First-principles data

* Mo-site Ca in free-standing 2H-MoS<sub>2</sub> single layer: HSE06 (remark: such sites, shapes and spins missed their lab check) distance from Ca to the nearest S atom, charge state q = -1 2.62 angstrom, q<sub>Bader</sub>(Ca), charge state -1 1.35 e, distance from Ca to the nearest S atom, charge state q = -2 2.62 angstrom, q<sub>Bader</sub>(Ca), charge state -2 1.34 e